{"formula": "cubic Sc3MgO", "sg": "Pm-3m", "xc": "r²SCAN", "ΔEf [eV per atom]": -1.3}
{"formula": "monoclinic GeSi2O6", "sg": "C2", "xc": "r²SCAN", "ΔEf [eV per atom]": -2.6}
{"formula": "orthorhombic Mn5B6", "sg": "Cmmm", "xc": "r²SCAN", "ΔEf [eV per atom]": -0.4}
{"formula": "Ti5Re2B6", "sg": "Cmmm", "xc": "r²SCAN", "ΔEf [eV per atom]": -0.9}
{"formula": "D022 titanium trialuminide", "xc": "r²SCAN", "ΔEf [eV per atom]": -0.4, "experimental value": "formation enthalpy = -146.44 kJ/mol, or -0.37944 eV/atom (298 K)"}
{"formula": "ThHf6ZrO16", "sg": "P-42m", "xc": "r²SCAN", "ΔEf [eV per atom]": -3.8}
{"formula": "tetragonal Be2Ga5Si2BAs10", "sg": "I-4", "xc": "r²SCAN", "ΔEf [eV per atom]": -0.3}
{"formula": "trigonal Na2AlSi3ON5", "sg": "P3_1", "xc": "r²SCAN", "ΔEf [eV per atom]": -1.5}
{"formula": "HfTi3Fe4Sb4", "sg": "I-42m", "xc": "r²SCAN", "ΔEf [eV per atom]": -0.3}
{"formula": "rhombohedral Hg3AlTe3Br3", "sg": "R3", "xc": "r2SCAN+rVV10", "ΔEf [eV per atom]": -0.6}
{"formula": "tetragonal Ta4NiP", "sg": "P4/mcc", "xc": "r²SCAN", "ΔEf [eV per atom]": -0.5}
{"formula": "orthorhombic Sr7In3O2", "sg": "Cmmm", "xc": "r²SCAN", "ΔEf [eV per atom]": -1.3}
{"formula": "tetragonal ScZr2Ti2Os5", "sg": "P4/mmm", "xc": "r²SCAN", "ΔEf [eV per atom]": -0.6}
{"formula": "rhombohedral TiTaVCr3", "sg": "R3m", "xc": "r²SCAN", "ΔEf [eV per atom]": 0.0}
{"formula": "tetragonal FeTi2O5F", "sg": "I4_1md", "xc": "r2SCAN+U", "ΔEf [eV per atom]": -2.9}
{"formula": "tetragonal Nb2WB2", "sg": "P4/mbm", "xc": "r²SCAN", "ΔEf [eV per atom]": -0.7}